Simulation summary

MgZn₄S₃Te₂ (space group R3m)
functional: HSEsol
average electron effective mass: 0.18 m0

Ca₂AuZn₃ (space group R3̄m)
functional: MACE-MPA-0 (machine-learned potential)
C44: 25.74 GPa
Voigt-Reuss-Hill Poisson ratio ν_VRH: 0.300
aggregate compressional wave velocity V_P: 3.725 km/s
speed of sound (shear waves, polycrystal): 1.990 km/s
Debye temperature Θ_D from the average sound velocity: 242.3 K

Hf₃Te₂ (space group I4/mmm)
functional: optPBE-vdW
wavenumber of the lowest-lying optical phonon at the Brillouin zone centre (negative if imaginary): 55.88 1/cm

Lu₃ScIn₄ (space group I4/mmm)
functional: PBEsol
electronic DOS in a window of about ±0.4 eV centered on the Fermi energy: 0.763 states/eV per atom
G_VRH: 34.59 GPa
Young's modulus (Voigt–Reuss–Hill average): 88.74 GPa
Γ-point frequency of the computational cell's topmost phonon branch: 195.7 1/cm
energy of mixing ΔE_mix (reference states: ScIn and LuIn, both in space group P4/mmm): 5.983 meV atom⁻¹
Voigt-Reuss-Hill Poisson ratio ν_VRH: 0.283